Computed values

r2SCAN gives VFePtPd (space group #119) (remark: doubtful) a unit cell dimension a of 3.810 Å and a unit-cell parameter c of 7.754 Å.
HSE06 gives V(As) (q = 0) in Al4P2AsSb (space group #38) (32-atom cell) a calculated largest eigenvalue gap in the neighborhood of the Fermi level of 0.400 eV, a calculated HOMO-LUMO energy gap ΔEHL of 0.400 eV, a total magnetic moment per cell of 0.997 μB and a largest on-site spin moment of 0.054 μB.
vdW-DF3-opt2 gives a (110) slab of La8PtAu2 (about 10 Å thick (on the ordered crystal's own axes)) a calculated band-gap energy of 0.00 eV.
PET-OMat-S (machine-learned potential) predicts that Sr2AuIn3 (space group #8) has a bulk modulus of 39 GPa.
HSE06 gives In(Cd) (site 1 of 2) in Cd3HgSe2Te2 (space group #38) (16.7% In) a calculated largest eigenvalue gap in the neighborhood of the Fermi level of 0.398 eV and a calculated HOMO-LUMO energy gap ΔEHL of 0.000 eV.
optB88-vdW predicts that Pb(Al) (site 3 of 3) in RuNi4Al5 (space group #123) (1 in 20) has a density of states within about 0.4 eV of the Fermi energy of 0.442 states/eV per atom.
GW (G0W0 from PBE) gives the (100) surface plane of Hg2SeTe (space group #31) (13.4 Å film) a calculated band-gap energy of 0.81 eV.
PBEsol predicts that Fe substituting for Co in PdCoGe (space group P-62m) (1 in 9) (remark: not the ground state) has a substitutional energy of -0.11 eV.